When gaseous S(NEt2)2 (name: bis(diethylamido)sulfur) is calculated with ωB97X-D3(BJ), the center-to-ligand d_min(S–N) is 1.673 angstrom, the center-to-ligand d_max(S–N) is 1.681 angstrom and the nitrogen–sulfur–nitrogen angle is 107 degrees.

We ran DFT-HSE06 on N_Se + N_Se (top–bottom nearest neighbors) in MoSe2 (2H, free-standing monolayer) (remark: a lower bound, as the guest's own compounds aren't counted; not checked against measurements) and found that its neutral dopant formation energy in Mo-rich conditions with N2(g) as the N reference is 0.92 eV and its neutral dopant formation energy in Se-rich conditions with N2(g) as the N reference is 3.23 eV.

We ran r²SCAN on HSE06 geometries on a defect pair of interstitial oxygen and a titanium-for-gallium substitution in monoclinic gallia (charge 0, spin 1/2, on the Ga site with 6 O at a mean 2.00 Å, about C1 symmetry, nucleus: Ga with 5 O at 1.85 to 2.01 Å, 2.01 Å from the atom with the most spin) (remark: this charge is never the stable one; the isotropic part lacks core polarization; in a test radical the isotropic part was over 25% off the all-electron value) and found that its isotropic hyperfine parameter a(⁶⁹Ga) is -88.6 MHz and its ⁶⁹Ga anisotropic hyperfine parameter b (A∥ = a + 2b) is -2.38 MHz.

When (CH3)3CNH2* on Ru(0001) bearing 3.1 pre-adsorbed N,N′-dimethylacetamidinate (Me-amd) ligands per nm² (1.59 nm² cell, Me-amd: N,N'-dimethylacetamidinate) is calculated with r²SCAN+rVV10//rev-vdW-DF2 (remark: the same calculation in rev-vdW-DF2 missed its lab check on clean surfaces), the adsorption energy E_ads (negative = bound) is -0.43 eV.